Calculated properties

When NaBaLaI6 in P3 is calculated with DD-RSH-CAM, the computed bandgap is 4.58 eV.
We ran BLYP on Al3BAs3Sb in P3m1 and found that its computed bandgap is 0.00 eV.
We ran rVV10 on Sn2Zn3SeTe4 in R-3m and found that its computed bandgap is 0.00 eV.
We ran GGA-PBEsol on NaGeCl3 in R3c (+0.75% biaxial strain in the (0001) plane) and found that its computed bandgap is 3.02 eV.
We ran r2SCAN0 on FrAu3S2 in C2/m and found that its computed bandgap is 3.45 eV.
When La3ZnGa2 in P4/mmm is calculated with PBEsol+SOC, the computed bandgap is 0.00 eV.
When MgHfPd2 in P4/mmm is calculated with rVV10, the computed bandgap is 0.00 eV.
We ran HSE12s on LuAlCO in P63mc (on the lattice of ScAlCO) and found that its computed bandgap is 2.23 eV.
We ran GGA-PBEsol on Cs2MgI2Cl2 in I4/mmm (-0.75% uniaxial strain along [100]) and found that its computed bandgap is 3.40 eV.
We ran DD-r2SCANH on Li2HfCl6 (lithium hexachlorohafnate) in R-3 (-2% uniaxial strain along [11-20]) and found that its computed bandgap is 7.31 eV.
We ran HSE on SiS2 (silicon(IV) sulfide) in Pna21 (+1.5% biaxial strain in the (001) plane) and found that its computed bandgap is 4.17 eV.
We ran PBEsol+D3(BJ) on MgCdZn2O4 in I-4m2 and found that its computed bandgap is 0.23 eV.
When SrHfV2O8 in C2/m (+0.75% uniaxial strain along [001]) is calculated with HSE, the computed bandgap is 4.61 eV.
We ran GGA-PBEsol on KNaSe in F-43m and found that its computed bandgap is 2.04 eV.
When Ta2GeC in R3m is calculated with HSE, the computed bandgap is 0.00 eV.
We ran HISS on ordered TlAuSe1.5S0.5 in Amm2 (+2.4% uniaxial strain along [010]) (remark: doubtful) and found that its computed bandgap is 0.57 eV.